Ti₃RhCo₂ (#123) / PBEsol / S-wave velocity of the polycrystalline material 2.545 km/s / θ_D from the mean sound velocity 361.1 K
Rh4Fe (I4/m) / PBEsol (remark: not the ground state) / S-wave velocity of the polycrystalline material 3.437 km/s / θ_D from the mean sound velocity 482.4 K
MgCeSn (#139) / PBEsol / S-wave velocity of the polycrystalline material 2.392 km/s / θ_D from the mean sound velocity 265.9 K
InAlB₂N₄ (#6) / r²SCAN / S-wave velocity of the polycrystalline material 4.386 km/s / θ_D from the mean sound velocity 701.9 K
Al4HfTiO10 (Amm2) / PBEsol / S-wave velocity of the polycrystalline material 4.355 km/s / θ_D from the mean sound velocity 658.5 K
Ta₁₀AgAu (#12) / EAM (force field) / S-wave velocity of the polycrystalline material 1.927 km/s / θ_D from the mean sound velocity 244.9 K
WRuIrCo (#47) / HSE06 / S-wave velocity of the polycrystalline material 3.595 km/s / θ_D from the mean sound velocity 502.7 K
Cs₈AsPI₂ (#12) / PBEsol (remark: doubtful: it relaxed to a cell whose proportions differ from the given one's by over 8%) / S-wave velocity of the polycrystalline material 0.979 km/s / θ_D from the mean sound velocity 85.91 K
K2Tl2SeS3 (Fmm2) / PET-OMAD-S (machine-learned potential) / S-wave velocity of the polycrystalline material 1.491 km/s / θ_D from the mean sound velocity 166.4 K
HfVTa₄Nb₄ (#2) / PET-OMAD-S (machine-learned potential) / S-wave velocity of the polycrystalline material 1.466 km/s / θ_D from the mean sound velocity 190.8 K
RuZr (#166) / PBEsol / S-wave velocity of the polycrystalline material 3.016 km/s / θ_D from the mean sound velocity 391.5 K
LaGd₂Al₃Te₆ (#1) / MACE-MPA-0 (machine-learned potential) / S-wave velocity of the polycrystalline material 2.084 km/s / θ_D from the mean sound velocity 226.1 K
RbCdSbBr3Cl3 (P1) / PET-OMat-S+D3(BJ) (machine-learned potential) (remark: doubtful: it relaxed to a cell whose proportions differ from the given one's by over 8%) / S-wave velocity of the polycrystalline material 1.134 km/s / θ_D from the mean sound velocity 116.8 K
Rb4H4TeS3 (Cm) / PBEsol / S-wave velocity of the polycrystalline material 1.629 km/s / θ_D from the mean sound velocity 185.8 K
Pt6CdAg3 (Pm) / PET-MAD-S 1.6 (machine-learned potential) / S-wave velocity of the polycrystalline material 1.753 km/s / θ_D from the mean sound velocity 232.8 K
MgCdSi2P4 (I-4) / PET-OMAD-S (machine-learned potential) / S-wave velocity of the polycrystalline material 3.033 km/s / θ_D from the mean sound velocity 368.3 K